Q: What does DFT-PBEsol give for Rb2SCl3I3 (space group R3m)?
A: The reciprocal of the direction-averaged inverse hole effective mass is 0.816 m0.